Calculated properties

Within ωB97X-D3(BJ), the encounter complex in the gas-phase protolytic reaction of Ta(CH3O)3Cl2 with CH3OH yielding Ta(CH3O)4Cl and HCl (singlet state) is found to have a r(Ta–Cl) of the scissile bond of 2.43 Å, a tantalum-chlorine bond order from Mayer analysis for the bond that the reaction breaks of 0.87, a r(H–O) of the scissile bond of 0.97 Å, a hydrogen-oxygen bond order from Mayer analysis for the bond that the reaction breaks of 0.92, a Ta–O separation for the bond created by the reaction of 2.28 Å and a Mayer bond order (MBO) of the Ta–O bond created during the reaction of 0.36.